Crystal	Symmetry	measured	Method	Average electron effective mass [mₑ]
CaGeI4	P2_1/m, monoclinic	-	r2SCAN	0.76
CsLuCdTe3	Cmcm, orthorhombic	-	r2SCAN+rVV10	0.46
CsSn2I4Cl	I4/mcm, tetragonal	-	r2SCAN	0.74
NbS2Cl2	C2/m, monoclinic	-	r2SCAN+D4	2.04
ZnS	P4_2/mnm, tetragonal	ZnS (phase not stated): electron mass 0.28 m_e (300 K)	r2SCAN	0.21
PbS	Cmcm, orthorhombic	PbS (Fm-3m): electron mass 0.1 m_e	r2SCAN+rVV10	0.24
wurtzite ZnSe	-	ZnSe (cubic, F-43m): electron mass 0.17 m_e	r2SCAN	0.13
TaSbO4	Pna21	-	r2SCAN	1.43